Computed values

* nitrogen-doped ZnTe (F-43m) with a dopant concentration of 5.6×10²⁰ atoms/cm³ (3.12% of the tellurium replaced), without spin-orbit coupling, r2SCAN+rVV10 cell size and shape kept as before doping, periodically spaced neutral dopants: DFT-r2SCAN (remark: not checked against measurements) number of free holes per dopant 1
* Si-substituted BP (F-43m, P-site dopant fraction 3.12%, dopant concentration 1.3×10²¹ cm⁻³), regularly spaced neutral dopants, constrained to the pristine r2SCAN cell, no SO coupling: LAK on r2SCAN geometries (remark: not checked against measurements) number of free holes per dopant 1
* Hg-substituted GaAs (F-43m, Ga-site dopant fraction 6.25%, dopant concentration 1.4×10²¹ cm⁻³), regularly spaced neutral dopants, constrained to the pristine r2SCAN cell, no SO coupling: LAK on r2SCAN geometries (remark: not checked against measurements) number of free holes per dopant 1
* ZnTe (F-43m) with P on 6.25% of the Te sites (1.1×10²¹ cm⁻³), periodic array of neutral dopants, at the undoped r2SCAN+rVV10 lattice, no spin-orbit coupling: LAK on r2SCAN geometries (remark: not checked against measurements) number of free holes per dopant 1
* P-4m2 phase of GaAlAs₂ with silicon substituted for 3.12% of its arsenic atoms (6.8×10²⁰ dopants per cm³), ordered alloy phase, periodic dopants in the neutral charge state, undoped r2SCAN lattice vectors, spin-orbit effects omitted: LAK on r2SCAN geometries (remark: not checked against measurements) number of free holes per dopant 1
* GaAlAs2 (P-4m2) with Si on 1.56% of the As sites (3.4×10²⁰ cm⁻³), ordered alloy, periodic array of neutral dopants, at the undoped r2SCAN lattice, no spin-orbit coupling: DFT-r2SCAN (remark: not checked against measurements) number of free holes per dopant 1
* carbon-doped AlP (F-43m) with a dopant concentration of 7.6×10²⁰ atoms/cm³ (3.12% of the phosphorus replaced), regularly spaced neutral dopants, constrained to the pristine r2SCAN cell, no SO coupling: HSE06 on r2SCAN geometries (remark: not checked against measurements) number of free holes per dopant 1, calculated band gap of the undoped host 2.285 eV
* P-4m2 phase of Si₃Ge with thallium substituted for 3.12% of its germanium atoms (3.8×10²⁰ dopants per cm³), ordered alloy phase, periodic dopants in the neutral charge state, undoped r2SCAN lattice vectors, spin-orbit effects omitted: TASK on r2SCAN geometries (remark: not checked against measurements) number of free holes per dopant 1
* 2H-phase MoTe₂ (P63/mmc) with 1% As-for-Te substitution (dopant concentration 2.6×10²⁰ cm⁻³), periodically doped bulk layered solid, neutral dopants, cell held at the pristine r2SCAN+rVV10 size and shape, no spin-orbit interaction: r2SCAN on r2SCAN+rVV10 geometries (remark: not checked against measurements) number of free holes per dopant 1